Calculated properties

CdPbO2, sheet, -1% biaxial strain in its plane / PBEsol (remark: doubtful) / ionisation energy: 4.00 eV